First-principles data

With RPBE, we obtain for Ni-for-Si substitution at the (110) twin boundary of MnP-structure NiSi (1.47 solutes per nm² of boundary) (remark: not checked against measurements) a segregation energy from the same sort of site in bulk NiSi (negative if bound) (most stable site) of -0.93 eV.